Simulation summary

With PBEsol, we obtain for Mg3ZnSO3 in Amm2 (remark: doubtful: the cell and its end members may not have kept one structure) a formation energy referenced to the Cmmm phases of Mg3ZnO4 and Mg3ZnS4 of 190.8 meV per atom.
With PBEsol+D3, we obtain for ordered Mg1.5Zn0.5SO in Cmmm (remark: doubtful: it includes the strain energy of another functional's geometry) a formation energy referenced to the Cmmm phases of Mg3ZnO4 and Mg3ZnS4 of 330.7 meV per atom.